{"compound": "tetragonal Pd2PtAl3", "space_group": "P4/mmm, No. 123", "method": "DFT-r2SCAN", "plasma frequency [eV]": 7.38, "rms Fermi velocity [×10⁵ m/s]": 9.99, "resistivity times mean free path [×10⁻¹⁶ Ω m²]": 9.29, "lowest plasma frequency [eV]": 6.68, "highest plasma frequency [eV]": 7.71, "resistivity times mean free path along best axis [×10⁻¹⁶ Ω m²]": 8.53}
{"compound": "monoclinic C15H16N2O6", "space_group": "P2_1, No. 4", "method": "r²SCAN+rVV10", "nearest neighbours (H–O) [Å]": 0.98, "nearest neighbours (C–H) [Å]": 1.08, "nearest neighbours (C–O) [Å]": 1.20, "nearest neighbours (C–N) [Å]": 1.33, "nearest neighbours (C–C) [Å]": 1.39, "nearest neighbours (O–N) [Å]": 1.39}